Crystal; System; Functional; Remark; Barrier height for the reverse reaction [eV]
SiO2 on strained Si0.5Ge0.5(001), lattice-matched in-plane to Si; Si dangling bond (backed by two Si and one Ge, a centre of the Pb family) near the interface, 0.9 Å into the Si0.5Ge0.5 from interface 1, total charge 0, reaction: Si• + HF → Si-F + H; RPBE; "one path at one site in one model; the released atom ends up bonded, not free; an end point may not be fully relaxed; more than one step, with one saddle converged; the path dips below its end; not checked against measurements"; 1.13